According to a mean-field microkinetic model on RPBE//rev-vdW-DF2 (worse than guessing on published processes), thermal ALD of ruthenium films on the Ru(10-15) substrate by sequential exposures to [Ru(acac)3] and O3 (doses: 10 Pa for 2 s then 100 Pa for 10 s, with 5 s purges, acac: acetylacetonate) (remark: this model missed its lab check; every site acts as a step edge in the model; the precursor already loosens a ligand as it lands; the model has no sink for the precursor's carbon, so any that stays limits growth; saturation is unsure, as dense layers rebuild the surface; etching; that may be false, as this functional puts deposition too far uphill; the outcome rests on a by-product's vapour pressure, which is very unsure; etching may be this functional's error) has a net Ru deposition per ALD cycle at 400 °C of -22000 atoms/nm². At the a mean-field microkinetic model on r2SCAN+rVV10//rev-vdW-DF2 (worse than guessing on published processes) level, thermal ALD of RuSi on Ru/Si-terminated CsCl-type RuSi(110) from Ru(acac)2(CO)2, then SiCl4, then H2 (doses: 10 Pa for 2 s then 100 Pa for 10 s then 100 Pa for 10 s, with 5 s purges, acac: acetylacetonate) (remark: this model missed its lab check; the model has no sink for the precursor's carbon, so any that stays limits growth; some by-products' volatility is assumed; saturation is unsure, as dense layers rebuild the surface; no growth of RuSi, with solid SiO2 favoured; that may be false, as this functional puts deposition too far uphill; not yet steady) shows a net Ru deposition per ALD cycle at 100 °C of 0.0072 atoms/nm², a net Si deposition per ALD cycle at 100 °C of 0.0073 atoms/nm², a net Ru deposition per ALD cycle at 200 °C of 0.0055 atoms/nm² and a net Si deposition per ALD cycle at 200 °C of 0.0083 atoms/nm².